According to r2SCAN+rVV10, a neutral missing Ca atom (VCa) in CaPdNiAl5 (Imm2) (relative to the pure elements, supercell of 32 atoms) (remark: doubtful: it includes the strain energy of another functional's geometry) has a formation energy of 3.78 eV. According to r2SCAN+rVV10, Br substituting for Te (site 2 of 4) in TiMo2Se2Te4 (P3m1) (1 in 16) has a calculated widest gap near the Fermi level of 0.433 eV and a calculated gap between filled and empty levels of 0.000 eV.